DFT results

At the r²SCAN level, N on O's site in amorphous Ga-Zn oxide (Ga:Zn = 2:1) (charge +1, as N bonded to an O, with O bonded to Ga at 1.92 Å, Ga at 2.01 Å, and N bonded to Ga at 1.91 Å, Ga at 1.92 Å) (remark: a learned potential made the glass) shows a R_O-N of 1.517 Å, a harmonic wavenumber of the highest localised defect vibration (host immobilised) of 798 cm⁻¹, a Bader effective charge of that O of -0.93 e and a Bader effective charge of that N of -0.86 e.